According to DFT (PBEsol), Hf2Pd (I4/mmm) has a phonon contribution to the basal-plane electrical resistivity at 300 K of 15.18 μΩ cm, a 300 K lattice-scattering resistivity along c of 17.07 μΩ cm, an electron-phonon interaction constant lambda of 0.329 and an electronic MFP λ_e (T = 300 K) of 8.848 nm.
According to PBE+D3, villiaumite (sodium fluoride) (+1% axial strain in the [111] direction) has a strain energy of 0.211 meV/atom and a tension-positive uniaxial stress of 0.569 GPa.